Compound  Symmetry  Case  Theory  Work function [eV]
hexagonal TaMoCN (112̄0)  P6̄m2  4.4-Å-thick slab  DFT-PBEsol  4.10